Compound; Symmetry; System; Functional; Remark; Result
Ba₄IrO₆; R3̄c; -; r2SCAN+rVV10; -; calculated VBM–CBM gap 0.33 eV
indium digermanate(211); Fd3̄m; -; DD-RSH-CAM, as a correction to r2SCAN+rVV10; a learned potential puts a cut that couldn't be used 0.15 J/m² lower; "E_vac − E_VBM (DD-RSH-CAM) 9.24 eV; DD-RSH-CAM electron affinity 5.04 eV"
NaCo3O6; C2/m; (001) surface; r2SCAN; -; "DFT-r2SCAN adsorption energy of atomic oxygen 3.362 eV; E_ads of OOH (r2SCAN) 4.03 eV; r2SCAN adsorption energy of O relative to that of OOH -0.66 eV"
Sc₄GeSe₃; I4/mmm; -; r2SCAN; -; "elongation ratio of the Wulff shape 1.05; particle flatness (Wulff model) 1; area-weighted mean surface energy from the Wulff construction 0.63 J/m2; ΔE_f (5 nm particle) -1.545 eV per atom; degree of sphericity of the equilibrium crystal habit 0.81; {001} Wulff area fraction 31.9 %"